{"formula": "ordered Al0.25In0.75N", "sg": "Amm2, No. 38", "xc": "DFT (LDA)", "effective mass of electrons [mₑ]": 0.09}
{"formula": "MnPt", "sg": "P4/mmm", "xc": "DFT-r2SCAN", "electronic DOS in a window of about ±0.4 eV centered on the Fermi energy [states/eV per atom]": 0.337, "max. atomic spin moment m_s [μ_B]": 4.028, "measured": "ordered moment 4.3 μB (for Mn, atomically ordered)"}